Computed values

At the PBEsol on HSE06 geometries level, substitutional Be on the B site complexed with a N vacancy ($\mathrm{Be_{B}}$–$\mathrm{V_{N}}$) in boron nitride (BN) (F$\bar{4}$3m, no. 216) (charge -1, spin 1/2, about Cs symmetry, nucleus: N with 4 B at 1.54 to 1.56 Å, 1.54 Å from the atom with the most spin, mean of 2 alike) shows an isotropic ¹⁴N hfcc of 2.42 MHz, an axial part b of the ¹⁴N hyperfine interaction (A∥ = a$_{iso}$ + 2b) of 1.28 MHz, a ¹⁴N nuclear quadrupole coupling constant of 0.16 MHz and a spin density integrated over the atom's Voronoi cell of 0.023 electrons.

At the r²SCAN on HSE06 geometries level, Mo in an interstitial position ($\mathrm{Mo_{i}}$) in wurtzite gallium nitride (charge +2, spin 1, about Cs symmetry, nucleus: N with 3 Ga at 1.93 to 1.96 Å and 1 Mo at 2.08 Å, 2.08 Å from the atom with the most spin) (remark: in a test radical the isotropic part was over 25% off the all-electron value) shows an isotropic ¹⁴N hfcc of 4.55 MHz and an axial part b of the ¹⁴N hyperfine interaction (A∥ = a$_{iso}$ + 2b) of -1.79 MHz.